Relaxed structures from a DFT study of an Al vacancy near the interface of pseudomorphic Al0.5Ga0.5N on GaN(0001)

They can include metastable forms and reference structures, such as a clean host or a free molecule. Learned potentials proposed many of the starting structures, and made any amorphous part.

A periodic cell (Al39Ga120N160, charge +3), relaxed in HSE06:
319
Lattice="12.7344 0 0 0 11.0283 0 0 0 25.6158" pbc="T T T"
N 6.371 7.365 0.649
N 0.007 1.854 0.728
N 3.187 1.856 0.686
N 6.372 1.858 0.731
N 9.553 1.851 0.686
N 1.596 4.608 0.683
N 4.783 4.623 0.706
N 7.962 4.611 0.679
N 11.15 4.61 0.726
N 0.005 7.365 0.686
N 3.2 7.366 0.709
N 9.557 7.365 0.728
N 1.599 10.126 0.732
N 4.781 10.124 0.678
N 7.962 10.123 0.724
N 11.146 10.121 0.687
Ga 3.185 3.693 1.349
Ga 1.595 6.444 1.348
Ga 7.956 6.446 1.348
Ga 6.366 9.199 1.346
Ga 1.601 0.939 1.367
Ga 4.774 0.932 1.353
Ga 7.968 0.937 1.365
Ga 11.143 0.93 1.352
Ga 0.01 3.692 1.365
Ga 6.373 3.698 1.362
Ga 9.552 3.686 1.352
Ga 11.156 6.447 1.367
Ga 4.79 6.454 1.36
Ga 0 9.201 1.355
Ga 3.195 9.207 1.359
Ga 9.561 9.209 1.365
N 1.598 0.929 3.31
N 4.776 0.925 3.301
N 7.962 0.928 3.308
N 11.143 0.927 3.3
N 0.006 3.687 3.309
N 3.188 3.687 3.298
N 6.37 3.689 3.305
N 9.55 3.685 3.3
N 1.597 6.442 3.297
N 4.782 6.444 3.302
N 7.957 6.442 3.295
N 11.147 6.443 3.309
N 0.002 9.198 3.303
N 3.19 9.198 3.304
N 6.367 9.194 3.294
N 9.554 9.199 3.307
Ga 0.002 1.846 3.943
Ga 3.188 1.849 3.946
Ga 6.368 1.847 3.942
Ga 9.554 1.846 3.944
Ga 1.597 4.605 3.946
Ga 4.778 4.605 3.945
Ga 7.961 4.605 3.946
Ga 11.144 4.602 3.942
Ga 0.006 7.36 3.946
Ga 3.187 7.36 3.944
Ga 6.371 7.361 3.949
Ga 9.552 7.359 3.942
Ga 1.595 10.117 3.942
Ga 4.779 10.116 3.946
Ga 7.959 10.116 3.942
Ga 11.146 10.118 3.945
N 0.001 1.84 5.896
N 3.185 1.843 5.899
N 6.367 1.842 5.896
N 9.551 1.84 5.896
N 1.595 4.599 5.9
N 4.776 4.6 5.9
N 7.958 4.599 5.9
N 11.143 4.596 5.894
N 0.003 7.353 5.899
N 3.187 7.354 5.899
N 6.367 7.354 5.901
N 9.549 7.353 5.896
N 1.595 10.11 5.897
N 4.777 10.11 5.9
N 7.957 10.11 5.896
N 11.143 10.111 5.896
Ga 1.592 0.921 6.528
Ga 4.776 0.921 6.527
Ga 7.959 0.92 6.527
Ga 11.143 0.92 6.528
Ga 0 3.677 6.527
Ga 3.186 3.679 6.534
Ga 6.366 3.678 6.534
Ga 9.552 3.677 6.527
Ga 1.595 6.436 6.533
Ga 4.776 6.435 6.537
Ga 7.959 6.436 6.534
Ga 11.143 6.434 6.526
Ga 0 9.193 6.527
Ga 3.184 9.19 6.534
Ga 6.368 9.191 6.534
Ga 9.551 9.192 6.527
N 1.59 0.915 8.489
N 4.774 0.913 8.486
N 7.957 0.914 8.487
N 11.14 0.915 8.486
N 3.186 3.673 8.498
N 6.361 3.672 8.499
N 9.549 3.67 8.484
N 12.732 3.672 8.487
N 1.595 6.432 8.497
N 4.774 6.429 8.505
N 7.954 6.431 8.496
N 11.14 6.428 8.486
N 3.182 9.182 8.5
N 6.365 9.181 8.497
N 9.549 9.187 8.486
N 12.731 9.188 8.486
Ga 3.183 1.83 9.11
Ga 6.365 1.828 9.114
Ga 9.55 1.833 9.111
Ga 12.729 1.833 9.112
Ga 1.587 4.589 9.108
Ga 4.773 4.592 9.128
Ga 7.962 4.589 9.109
Ga 11.139 4.59 9.111
Ga 3.183 7.346 9.129
Ga 6.365 7.346 9.127
Ga 9.55 7.35 9.111
Ga 12.73 7.35 9.108
Ga 1.585 10.105 9.112
Ga 4.775 10.106 9.112
Ga 7.959 10.104 9.113
Ga 11.14 10.106 9.112
N 3.183 1.823 11.076
N 6.363 1.819 11.082
N 9.548 1.826 11.075
N 12.725 1.826 11.079
N 1.586 4.584 11.073
N 4.77 4.59 11.119
N 7.963 4.582 11.071
N 11.135 4.584 11.076
N 3.185 7.338 11.121
N 6.359 7.339 11.114
N 9.547 7.345 11.076
N 12.73 7.346 11.071
N 1.582 10.098 11.081
N 4.775 10.103 11.078
N 7.955 10.096 11.079
N 11.138 10.1 11.076
Ga 1.583 0.911 11.691
Ga 4.77 0.907 11.709
Ga 7.962 0.904 11.699
Ga 11.134 0.906 11.707
Ga 3.163 3.654 11.691
Ga 6.382 3.655 11.681
Ga 9.55 3.658 11.705
Ga 12.724 3.664 11.692
Ga 1.569 6.416 11.691
Ga 4.776 6.424 11.724
Ga 7.971 6.414 11.696
Ga 11.138 6.422 11.691
Ga 3.18 9.199 11.688
Ga 6.365 9.192 11.702
Ga 9.548 9.182 11.7
Ga 12.722 9.18 11.703
N 6.411 3.658 13.647
N 1.607 0.925 13.657
N 4.741 0.882 13.695
N 7.989 0.909 13.67
N 11.106 0.885 13.684
N 3.131 3.627 13.674
N 9.52 3.636 13.679
N 0.021 3.68 13.656
N 1.536 6.397 13.674
N 7.948 6.391 13.665
N 11.167 6.432 13.652
N 3.205 9.22 13.661
N 6.337 9.171 13.682
N 9.569 9.195 13.666
N 12.693 9.159 13.683
N 4.801 6.433 13.84
Al 3.167 1.805 14.246
Ga 4.775 4.477 14.197
Al 1.572 4.574 14.242
Al 7.969 4.574 14.249
Al 12.708 7.34 14.246
Ga 3.096 7.388 14.203
Al 6.451 7.372 14.213
Ga 6.378 1.805 14.265
Al 9.547 1.819 14.258
Ga 12.72 1.829 14.26
Ga 11.135 4.58 14.263
Ga 9.562 7.338 14.271
Ga 1.567 10.111 14.259
Al 4.779 10.094 14.264
Ga 7.96 10.093 14.287
Al 11.129 10.096 14.254
N 7.923 4.545 16.139
Al 4.78 6.412 16.09
N 6.375 7.314 16.134
N 0.018 1.845 16.229
N 3.146 1.801 16.156
N 6.393 1.829 16.238
N 9.505 1.787 16.163
N 1.557 4.565 16.153
N 4.801 4.569 16.216
N 11.163 4.593 16.23
N 12.701 7.32 16.151
N 3.197 7.366 16.224
N 9.585 7.356 16.221
N 1.61 10.116 16.23
N 4.751 10.059 16.192
N 11.095 10.074 16.16
N 7.947 10.077 16.285
Al 1.577 0.914 16.771
Ga 4.766 0.903 16.775
Al 7.957 0.887 16.792
Ga 11.126 0.896 16.789
Ga 9.536 3.647 16.791
Ga 3.16 3.654 16.754
Al 6.39 3.658 16.759
Al 12.725 3.665 16.781
Ga 1.568 6.413 16.758
Al 11.138 6.417 16.783
Ga 6.335 9.101 16.818
Al 3.172 9.192 16.767
Al 9.548 9.162 16.794
Ga 12.709 9.172 16.777
Ga 7.974 6.387 16.853
N 7.984 0.877 18.701
N 1.606 0.952 18.675
N 0.043 3.697 18.683
N 3.148 3.659 18.736
N 6.426 3.661 18.672
N 8.081 6.303 18.72
N 1.566 6.415 18.737
N 11.208 6.435 18.679
N 3.184 9.248 18.68
N 9.58 9.185 18.701
N 4.736 0.913 18.754
N 11.116 0.877 18.757
N 9.536 3.594 18.756
N 12.696 9.163 18.751
N 6.254 9.064 18.933
Al 3.141 1.815 19.317
Ga 6.408 1.786 19.334
Al 9.558 1.802 19.321
Ga 12.717 1.854 19.323
Al 1.572 4.593 19.328
Al 8.001 4.597 19.296
Ga 11.14 4.59 19.306
Ga 9.543 7.308 19.286
Al 12.687 7.351 19.317
Al 11.131 10.093 19.327
Ga 1.524 10.169 19.329
Ga 4.811 4.236 19.401
Ga 2.885 7.558 19.419
Ga 8.023 10.081 19.384
Al 4.67 10.18 19.372
N 5.854 7.87 19.544
N 5.995 7.717 20.785
N 9.527 1.815 21.216
N 3.138 1.863 21.206
N 1.555 4.599 21.212
N 7.939 4.567 21.211
N 4.821 4.654 21.24
N 12.715 7.354 21.208
N 11.112 10.094 21.22
N 4.694 10.175 21.239
N 0.027 1.871 21.284
N 6.399 1.884 21.288
N 11.177 4.627 21.28
N 3.167 7.412 21.275
N 9.617 7.392 21.279
N 1.612 10.157 21.282
N 8.02 10.168 21.316
Al 4.706 6.46 21.783
Ga 11.144 0.913 21.872
Al 1.585 0.952 21.874
Ga 4.746 0.99 21.891
Al 7.984 0.965 21.887
Ga 9.59 3.636 21.867
Al 0 3.687 21.866
Ga 3.133 3.69 21.886
Al 6.404 3.696 21.886
Ga 8.256 6.276 21.928
Ga 1.542 6.426 21.897
Al 11.196 6.445 21.863
Al 9.578 9.21 21.889
Ga 12.721 9.203 21.878
Al 3.166 9.262 21.903
Ga 6.358 9.383 21.876
N 4.839 6.494 23.654
N 4.744 0.929 23.825
N 11.115 0.915 23.82
N 1.635 0.963 23.757
N 7.995 0.963 23.765
N 0.044 3.716 23.752
N 3.162 3.687 23.813
N 6.405 3.72 23.753
N 9.523 3.673 23.814
N 1.569 6.432 23.823
N 7.933 6.432 23.784
N 11.189 6.47 23.751
N 3.219 9.235 23.765
N 6.335 9.191 23.783
N 9.594 9.228 23.767
N 12.707 9.188 23.822
Ga 0.009 1.861 24.406
Al 3.181 1.859 24.421
Ga 6.376 1.86 24.416
Al 9.557 1.85 24.418
Al 1.588 4.61 24.419
Ga 4.792 4.631 24.387
Al 7.961 4.589 24.421
Ga 11.159 4.614 24.406
Al 0.003 7.372 24.42
Ga 3.199 7.381 24.392
Al 6.369 7.377 24.381
Ga 9.59 7.39 24.42
Ga 1.592 10.14 24.415
Al 4.768 10.135 24.414
Ga 7.981 10.137 24.409
Al 11.15 10.129 24.418

A periodic cell (Al39Ga120N160, charge +2, net moment 1 μB), relaxed in HSE06:
319
Lattice="12.7344 0 0 0 11.0283 0 0 0 25.6158" pbc="T T T"
N 0.018 1.827 0.729
N 3.199 1.823 0.681
N 6.382 1.824 0.725
N 9.562 1.821 0.685
N 1.606 4.583 0.685
N 4.793 4.59 0.713
N 7.972 4.581 0.684
N 11.161 4.583 0.734
N 0.018 7.339 0.685
N 3.21 7.337 0.707
N 6.38 7.337 0.657
N 9.568 7.339 0.725
N 1.613 10.097 0.724
N 4.798 10.088 0.65
N 7.968 10.091 0.701
N 11.157 10.095 0.684
Ga 4.786 0.895 1.334
Ga 7.976 0.902 1.349
Ga 11.152 0.904 1.344
Ga 3.196 3.661 1.34
Ga 9.56 3.658 1.345
Ga 1.607 6.42 1.341
Ga 7.968 6.418 1.338
Ga 0.012 9.177 1.344
Ga 3.211 9.179 1.342
Ga 6.377 9.171 1.333
Ga 9.566 9.183 1.347
Ga 1.613 0.91 1.356
Ga 0.021 3.667 1.361
Ga 6.385 3.666 1.352
Ga 4.8 6.425 1.353
Ga 11.164 6.425 1.358
N 1.603 0.912 3.305
N 4.782 0.905 3.291
N 7.968 0.909 3.3
N 11.15 0.911 3.297
N 0.013 3.67 3.309
N 3.193 3.668 3.295
N 6.376 3.669 3.302
N 9.556 3.667 3.299
N 1.603 6.426 3.296
N 4.788 6.427 3.301
N 7.963 6.425 3.293
N 11.154 6.428 3.307
N 0.008 9.181 3.298
N 3.197 9.181 3.295
N 6.373 9.178 3.289
N 9.559 9.184 3.299
Ga 0.007 1.83 3.936
Ga 3.194 1.831 3.936
Ga 6.374 1.828 3.93
Ga 9.558 1.83 3.936
Ga 1.603 4.589 3.94
Ga 4.783 4.588 3.936
Ga 7.966 4.589 3.938
Ga 11.149 4.587 3.935
Ga 0.011 7.345 3.938
Ga 3.193 7.345 3.935
Ga 6.377 7.345 3.939
Ga 9.557 7.345 3.933
Ga 1.602 10.1 3.932
Ga 4.785 10.1 3.937
Ga 7.965 10.1 3.933
Ga 11.151 10.102 3.935
N 0.002 1.835 5.893
N 3.187 1.838 5.893
N 6.369 1.837 5.89
N 9.552 1.835 5.892
N 1.596 4.594 5.898
N 4.777 4.595 5.896
N 7.959 4.594 5.896
N 11.144 4.592 5.892
N 0.004 7.349 5.896
N 3.187 7.349 5.895
N 6.368 7.349 5.897
N 9.55 7.349 5.891
N 1.596 10.105 5.892
N 4.778 10.104 5.895
N 7.958 10.105 5.891
N 11.144 10.106 5.891
Ga 1.593 0.917 6.521
Ga 4.778 0.917 6.52
Ga 7.96 0.917 6.521
Ga 11.143 0.916 6.523
Ga 0 3.674 6.523
Ga 3.187 3.675 6.528
Ga 6.367 3.674 6.527
Ga 9.552 3.674 6.523
Ga 1.595 6.433 6.529
Ga 4.777 6.431 6.531
Ga 7.959 6.432 6.528
Ga 11.143 6.43 6.522
Ga 0.001 9.188 6.521
Ga 3.185 9.186 6.527
Ga 6.369 9.186 6.528
Ga 9.552 9.188 6.522
N 1.586 0.922 8.483
N 4.771 0.922 8.48
N 7.954 0.922 8.484
N 11.137 0.922 8.483
N 3.182 3.682 8.493
N 6.359 3.681 8.494
N 9.546 3.68 8.483
N 12.727 3.679 8.486
N 1.589 6.439 8.494
N 4.77 6.435 8.501
N 7.95 6.438 8.492
N 11.135 6.435 8.485
N 3.178 9.188 8.494
N 6.363 9.189 8.492
N 9.546 9.192 8.483
N 12.727 9.193 8.482
Ga 3.179 1.839 9.105
Ga 6.362 1.839 9.11
Ga 9.547 1.843 9.11
Ga 12.726 1.84 9.111
Ga 1.583 4.597 9.108
Ga 4.77 4.6 9.127
Ga 7.957 4.598 9.11
Ga 11.134 4.599 9.114
Ga 3.179 7.353 9.126
Ga 6.36 7.354 9.124
Ga 9.545 7.356 9.111
Ga 12.724 7.358 9.108
Ga 1.58 10.113 9.108
Ga 4.771 10.115 9.105
Ga 7.957 10.113 9.11
Ga 11.136 10.114 9.11
N 3.173 1.845 11.068
N 6.356 1.844 11.075
N 12.718 1.845 11.077
N 9.543 1.851 11.073
N 1.577 4.602 11.073
N 4.764 4.609 11.117
N 7.953 4.604 11.074
N 11.126 4.605 11.083
N 3.174 7.353 11.114
N 6.35 7.357 11.108
N 9.536 7.36 11.076
N 12.716 7.362 11.073
N 1.571 10.117 11.073
N 4.766 10.123 11.067
N 7.952 10.116 11.074
N 11.13 10.117 11.074
Ga 1.576 0.929 11.691
Ga 4.763 0.931 11.702
Ga 7.955 0.928 11.693
Ga 11.127 0.924 11.707
Ga 3.157 3.675 11.694
Ga 6.374 3.678 11.692
Ga 9.538 3.683 11.715
Ga 12.716 3.683 11.696
Ga 1.558 6.434 11.695
Ga 4.766 6.445 11.729
Ga 7.956 6.436 11.705
Ga 11.124 6.443 11.704
Ga 3.17 9.216 11.68
Ga 6.357 9.214 11.697
Ga 9.542 9.196 11.702
Ga 12.715 9.198 11.707
N 3.188 9.243 13.642
N 4.73 0.922 13.674
N 11.094 0.913 13.681
N 1.599 0.952 13.653
N 7.983 0.952 13.651
N 0.007 3.707 13.659
N 3.122 3.66 13.674
N 6.403 3.696 13.662
N 9.5 3.678 13.694
N 1.514 6.423 13.676
N 7.922 6.427 13.68
N 11.139 6.464 13.672
N 6.328 9.21 13.664
N 9.566 9.208 13.665
N 12.683 9.183 13.684
N 4.785 6.467 13.827
Ga 4.763 4.516 14.212
Ga 3.079 7.416 14.202
Al 6.423 7.421 14.223
Al 4.761 10.132 14.247
Al 3.16 1.836 14.251
Ga 6.365 1.833 14.268
Al 9.537 1.855 14.257
Ga 12.712 1.853 14.266
Al 1.561 4.601 14.251
Al 7.949 4.619 14.28
Ga 11.124 4.61 14.277
Ga 9.528 7.364 14.3
Al 12.688 7.368 14.26
Ga 1.56 10.136 14.262
Ga 7.96 10.135 14.273
Al 11.12 10.121 14.259
Al 4.755 6.461 16.12
N 6.332 7.391 16.141
N 4.711 10.112 16.133
N 3.133 1.841 16.153
N 9.507 1.848 16.155
N 0.01 1.874 16.229
N 6.383 1.867 16.23
N 1.543 4.593 16.158
N 4.79 4.614 16.227
N 7.901 4.624 16.201
N 11.153 4.631 16.243
N 12.661 7.345 16.167
N 3.163 7.393 16.215
N 1.596 10.143 16.227
N 7.987 10.149 16.216
N 11.089 10.101 16.16
N 9.511 7.367 16.29
Al 1.575 0.942 16.776
Ga 4.75 0.924 16.792
Al 7.962 0.934 16.791
Ga 11.116 0.929 16.792
Ga 3.151 3.684 16.776
Al 6.367 3.682 16.783
Ga 9.528 3.689 16.804
Al 12.716 3.692 16.793
Ga 1.542 6.439 16.768
Al 11.099 6.447 16.809
Al 3.174 9.225 16.76
Al 9.529 9.211 16.802
Ga 12.7 9.204 16.792
Ga 7.852 6.47 16.876
Ga 6.34 9.244 16.856
N 1.605 0.968 18.677
N 8.031 0.986 18.68
N 0.032 3.721 18.692
N 6.415 3.671 18.683
N 1.527 6.431 18.744
N 11.108 6.467 18.71
N 3.198 9.244 18.664
N 9.582 9.222 18.697
N 6.33 9.42 18.708
N 11.114 0.916 18.756
N 4.702 0.955 18.754
N 3.151 3.696 18.751
N 9.518 3.685 18.768
N 12.692 9.182 18.759
N 7.77 6.434 18.983
Al 3.148 1.829 19.33
Ga 6.393 1.767 19.319
Al 9.56 1.85 19.334
Ga 12.725 1.864 19.333
Al 1.572 4.605 19.341
Ga 11.142 4.614 19.348
Al 12.654 7.367 19.33
Al 4.79 10.137 19.303
Ga 7.95 10.134 19.296
Al 11.125 10.124 19.331
Ga 1.554 10.171 19.325
Ga 4.822 4.295 19.43
Al 7.951 4.527 19.39
Ga 9.521 7.417 19.395
Ga 2.88 7.565 19.416
N 6.495 6.725 19.607
N 6.475 7.122 20.972
N 3.155 1.808 21.217
N 9.541 1.8 21.224
N 1.572 4.567 21.222
N 12.73 7.323 21.216
N 3.256 7.351 21.248
N 4.753 10.068 21.2
N 11.131 10.08 21.221
N 0.046 1.849 21.29
N 6.412 1.829 21.28
N 7.959 4.511 21.257
N 4.82 4.561 21.291
N 11.193 4.604 21.302
N 9.628 7.364 21.327
N 1.642 10.114 21.278
N 8.028 10.115 21.27
Ga 6.403 9.177 21.731
Al 4.822 6.388 21.795
Al 1.605 0.912 21.872
Ga 4.78 0.896 21.861
Al 7.989 0.903 21.863
Ga 11.152 0.899 21.873
Ga 3.155 3.638 21.896
Al 6.417 3.629 21.903
Ga 9.584 3.629 21.892
Al 0.016 3.664 21.876
Ga 1.582 6.398 21.888
Ga 8.061 6.354 21.887
Al 11.186 6.422 21.886
Ga 0.004 9.18 21.872
Al 3.217 9.207 21.873
Al 9.584 9.193 21.878
N 4.851 6.441 23.681
N 6.355 9.117 23.717
N 3.235 9.189 23.744
N 1.646 0.924 23.757
N 4.759 0.877 23.809
N 8.01 0.92 23.752
N 11.13 0.885 23.823
N 3.169 3.642 23.826
N 9.542 3.636 23.835
N 0.058 3.684 23.762
N 6.421 3.673 23.771
N 1.588 6.401 23.818
N 7.952 6.39 23.811
N 11.208 6.438 23.769
N 9.611 9.198 23.762
N 12.722 9.157 23.819
Ga 0.023 1.827 24.402
Al 3.199 1.813 24.408
Ga 6.39 1.812 24.402
Al 9.565 1.813 24.411
Al 1.605 4.577 24.416
Ga 4.804 4.587 24.389
Al 7.979 4.567 24.414
Ga 11.171 4.582 24.41
Al 0.019 7.341 24.413
Ga 3.224 7.339 24.381
Al 6.391 7.33 24.381
Ga 9.587 7.346 24.401
Ga 1.615 10.099 24.399
Al 4.802 10.076 24.368
Ga 7.976 10.085 24.367
Al 11.16 10.096 24.409

A periodic cell (Al39Ga120N160, charge +2, net moment 1 μB), relaxed in HSE06:
319
Lattice="12.7344 0 0 0 11.0283 0 0 0 25.6158" pbc="T T T"
N 0.018 1.827 0.729
N 3.199 1.823 0.681
N 6.382 1.824 0.725
N 9.562 1.821 0.685
N 1.606 4.583 0.685
N 4.793 4.59 0.714
N 7.972 4.581 0.684
N 11.161 4.583 0.734
N 0.018 7.339 0.685
N 3.21 7.337 0.707
N 6.38 7.337 0.657
N 9.568 7.339 0.725
N 1.613 10.097 0.724
N 4.798 10.088 0.651
N 7.968 10.091 0.702
N 11.157 10.095 0.684
Ga 4.786 0.895 1.335
Ga 7.976 0.902 1.349
Ga 11.152 0.904 1.344
Ga 3.196 3.661 1.341
Ga 9.56 3.658 1.345
Ga 1.607 6.42 1.342
Ga 7.968 6.418 1.339
Ga 0.012 9.176 1.345
Ga 3.211 9.179 1.342
Ga 6.377 9.171 1.334
Ga 9.567 9.182 1.347
Ga 1.613 0.91 1.356
Ga 0.021 3.667 1.361
Ga 6.385 3.666 1.352
Ga 4.8 6.425 1.353
Ga 11.164 6.425 1.358
N 1.603 0.912 3.306
N 4.782 0.905 3.291
N 7.968 0.909 3.3
N 11.15 0.911 3.298
N 0.013 3.67 3.309
N 3.193 3.668 3.295
N 6.376 3.669 3.302
N 9.556 3.667 3.299
N 1.603 6.426 3.296
N 4.788 6.427 3.301
N 7.963 6.425 3.293
N 11.154 6.428 3.307
N 0.008 9.181 3.298
N 3.197 9.181 3.295
N 6.373 9.178 3.289
N 9.559 9.184 3.299
Ga 0.007 1.83 3.936
Ga 3.194 1.831 3.936
Ga 6.374 1.828 3.931
Ga 9.558 1.83 3.936
Ga 1.603 4.589 3.94
Ga 4.783 4.588 3.937
Ga 7.966 4.589 3.938
Ga 11.149 4.587 3.936
Ga 0.011 7.345 3.939
Ga 3.193 7.345 3.936
Ga 6.377 7.345 3.94
Ga 9.557 7.345 3.933
Ga 1.602 10.1 3.933
Ga 4.785 10.099 3.937
Ga 7.965 10.1 3.933
Ga 11.151 10.102 3.935
N 0.002 1.835 5.893
N 3.187 1.838 5.894
N 6.369 1.837 5.89
N 9.552 1.835 5.893
N 1.596 4.594 5.899
N 4.777 4.595 5.896
N 7.959 4.594 5.896
N 11.144 4.592 5.893
N 0.004 7.349 5.896
N 3.187 7.349 5.896
N 6.368 7.349 5.897
N 9.55 7.349 5.892
N 1.596 10.105 5.892
N 4.778 10.104 5.895
N 7.958 10.105 5.892
N 11.144 10.106 5.891
Ga 1.593 0.917 6.521
Ga 4.778 0.917 6.521
Ga 7.96 0.917 6.522
Ga 11.143 0.916 6.523
Ga 0 3.674 6.524
Ga 3.187 3.675 6.528
Ga 6.367 3.674 6.527
Ga 9.552 3.674 6.523
Ga 1.595 6.433 6.529
Ga 4.777 6.431 6.531
Ga 7.959 6.432 6.528
Ga 11.143 6.43 6.523
Ga 0.001 9.188 6.522
Ga 3.185 9.186 6.528
Ga 6.369 9.186 6.528
Ga 9.552 9.188 6.522
N 1.586 0.922 8.483
N 4.771 0.922 8.481
N 7.954 0.922 8.484
N 11.137 0.922 8.483
N 3.182 3.682 8.494
N 6.359 3.681 8.494
N 9.546 3.68 8.483
N 12.727 3.679 8.487
N 1.589 6.438 8.494
N 4.77 6.435 8.501
N 7.95 6.438 8.492
N 11.135 6.435 8.485
N 3.178 9.188 8.495
N 6.363 9.189 8.492
N 9.546 9.192 8.483
N 12.727 9.193 8.482
Ga 3.179 1.839 9.105
Ga 6.362 1.839 9.11
Ga 9.547 1.843 9.11
Ga 12.726 1.84 9.111
Ga 1.583 4.597 9.108
Ga 4.77 4.6 9.127
Ga 7.957 4.598 9.11
Ga 11.134 4.598 9.115
Ga 3.179 7.352 9.126
Ga 6.361 7.354 9.124
Ga 9.545 7.356 9.112
Ga 12.724 7.357 9.109
Ga 1.58 10.113 9.108
Ga 4.771 10.115 9.106
Ga 7.957 10.113 9.11
Ga 11.136 10.114 9.111
N 3.173 1.845 11.069
N 6.356 1.844 11.076
N 12.718 1.845 11.077
N 9.543 1.851 11.074
N 1.577 4.602 11.073
N 4.764 4.609 11.118
N 7.953 4.604 11.074
N 11.126 4.605 11.083
N 3.174 7.353 11.115
N 6.35 7.357 11.108
N 9.536 7.36 11.077
N 12.716 7.362 11.074
N 1.571 10.117 11.074
N 4.766 10.123 11.068
N 7.952 10.116 11.075
N 11.13 10.117 11.074
Ga 1.576 0.929 11.691
Ga 4.763 0.931 11.702
Ga 7.955 0.928 11.693
Ga 11.127 0.924 11.707
Ga 3.157 3.675 11.694
Ga 6.374 3.678 11.693
Ga 9.538 3.683 11.715
Ga 12.716 3.683 11.696
Ga 1.558 6.434 11.695
Ga 4.766 6.445 11.729
Ga 7.956 6.436 11.705
Ga 11.124 6.443 11.704
Ga 3.17 9.216 11.68
Ga 6.357 9.214 11.697
Ga 9.542 9.196 11.703
Ga 12.715 9.198 11.707
N 3.188 9.243 13.642
N 4.73 0.921 13.675
N 11.094 0.913 13.682
N 1.599 0.952 13.654
N 7.983 0.952 13.651
N 0.007 3.707 13.659
N 3.122 3.659 13.674
N 6.403 3.696 13.662
N 9.5 3.678 13.695
N 1.514 6.423 13.677
N 7.922 6.427 13.68
N 11.139 6.464 13.672
N 6.328 9.21 13.665
N 9.566 9.208 13.666
N 12.683 9.183 13.684
N 4.785 6.467 13.827
Ga 4.763 4.516 14.213
Ga 3.079 7.416 14.203
Al 6.423 7.421 14.223
Al 4.761 10.132 14.248
Al 3.16 1.836 14.251
Ga 6.365 1.833 14.268
Al 9.537 1.855 14.257
Ga 12.712 1.853 14.266
Al 1.561 4.601 14.251
Al 7.949 4.619 14.28
Ga 11.124 4.609 14.277
Ga 9.528 7.364 14.3
Al 12.688 7.367 14.261
Ga 1.56 10.136 14.262
Ga 7.96 10.135 14.274
Al 11.12 10.121 14.259
Al 4.755 6.461 16.12
N 6.332 7.391 16.141
N 4.711 10.112 16.133
N 3.133 1.841 16.153
N 9.507 1.848 16.155
N 0.01 1.874 16.23
N 6.383 1.867 16.231
N 1.543 4.593 16.158
N 4.79 4.613 16.227
N 7.901 4.624 16.202
N 11.153 4.631 16.244
N 12.661 7.345 16.168
N 3.163 7.393 16.215
N 1.596 10.143 16.228
N 7.987 10.149 16.216
N 11.089 10.101 16.161
N 9.511 7.367 16.29
Al 1.575 0.942 16.776
Ga 4.751 0.924 16.793
Al 7.962 0.934 16.791
Ga 11.116 0.929 16.793
Ga 3.151 3.684 16.776
Al 6.367 3.682 16.784
Ga 9.528 3.689 16.805
Al 12.716 3.692 16.793
Ga 1.542 6.439 16.769
Al 11.099 6.447 16.81
Al 3.174 9.225 16.761
Al 9.529 9.211 16.803
Ga 12.7 9.204 16.792
Ga 7.852 6.47 16.876
Ga 6.34 9.244 16.856
N 1.605 0.968 18.677
N 8.031 0.986 18.68
N 0.032 3.721 18.693
N 6.415 3.671 18.683
N 1.527 6.431 18.744
N 11.108 6.467 18.71
N 3.198 9.244 18.664
N 9.582 9.222 18.698
N 6.33 9.42 18.709
N 11.114 0.916 18.756
N 4.702 0.955 18.754
N 3.151 3.696 18.751
N 9.518 3.685 18.769
N 12.692 9.182 18.759
N 7.77 6.434 18.984
Al 3.148 1.829 19.33
Ga 6.393 1.767 19.319
Al 9.56 1.85 19.334
Ga 12.725 1.864 19.333
Al 1.572 4.605 19.342
Ga 11.142 4.614 19.348
Al 12.654 7.367 19.33
Al 4.79 10.137 19.304
Ga 7.95 10.134 19.297
Al 11.125 10.124 19.332
Ga 1.554 10.171 19.325
Ga 4.822 4.295 19.431
Al 7.951 4.527 19.391
Ga 9.521 7.417 19.396
Ga 2.881 7.565 19.416
N 6.494 6.724 19.608
N 6.475 7.122 20.972
N 3.155 1.808 21.218
N 9.541 1.8 21.225
N 1.572 4.567 21.223
N 12.73 7.323 21.216
N 3.256 7.351 21.248
N 4.753 10.068 21.2
N 11.131 10.08 21.222
N 0.046 1.849 21.29
N 6.412 1.829 21.281
N 7.959 4.511 21.257
N 4.82 4.561 21.292
N 11.193 4.604 21.302
N 9.628 7.364 21.327
N 1.642 10.114 21.279
N 8.028 10.115 21.271
Ga 6.403 9.177 21.731
Al 4.822 6.388 21.796
Al 1.605 0.912 21.873
Ga 4.78 0.896 21.862
Al 7.989 0.902 21.863
Ga 11.152 0.899 21.873
Ga 3.155 3.638 21.896
Al 6.417 3.629 21.904
Ga 9.584 3.629 21.892
Al 0.016 3.664 21.877
Ga 1.582 6.398 21.888
Ga 8.061 6.354 21.888
Al 11.186 6.422 21.887
Ga 0.004 9.179 21.873
Al 3.217 9.207 21.873
Al 9.584 9.193 21.879
N 4.851 6.441 23.681
N 6.355 9.117 23.718
N 3.235 9.189 23.744
N 1.646 0.924 23.757
N 4.759 0.877 23.809
N 8.01 0.92 23.752
N 11.13 0.885 23.823
N 3.169 3.642 23.827
N 9.542 3.636 23.835
N 0.058 3.684 23.762
N 6.421 3.673 23.771
N 1.588 6.401 23.818
N 7.952 6.39 23.812
N 11.208 6.438 23.769
N 9.611 9.198 23.762
N 12.722 9.157 23.82
Ga 0.023 1.827 24.403
Al 3.199 1.812 24.409
Ga 6.39 1.812 24.402
Al 9.565 1.813 24.411
Al 1.605 4.577 24.416
Ga 4.804 4.586 24.39
Al 7.979 4.567 24.414
Ga 11.171 4.582 24.41
Al 0.019 7.341 24.414
Ga 3.224 7.339 24.382
Al 6.391 7.33 24.382
Ga 9.586 7.346 24.401
Ga 1.615 10.099 24.399
Al 4.802 10.076 24.368
Ga 7.976 10.085 24.367
Al 11.159 10.096 24.41
